Task: estimate the r2SCAN+rVV10 result for the etch step (*Ge)2(*GeH)GeCl + HCl(g) → (*Ge)(*GeH)GeCl2 + *GeH (HCl breaking the Ge-Ge back bond) on Ge(100)-2×1 with the dangling bond of every dimer atom saturated by one H (1.28 nm² supercell).
Answer: Ge-Cl distance at the transition state (a bond that the reaction forms) 3.05 Å, Ge-H distance at the transition state (a bond that the reaction forms) 1.74 Å, scissile Cl–H bond length in the transition structure 1.94 Å, scissile Ge–Ge bond length in the transition-state geometry 2.93 Å and lower limit on the imaginary-mode frequency ν_i at the saddle point 411 cm^-1